The (110) surface plane of Bi2Fe4O9 (Pbam) was studied in r2SCAN+U, where its specific surface energy equals 1.00 J/m^2.
Within r2SCAN, the (01-1) surface plane of ordered Hf0.875Zr0.125O2 (P1) (remark: may be polar) is found to have a specific surface energy of 1.64 J/m^2.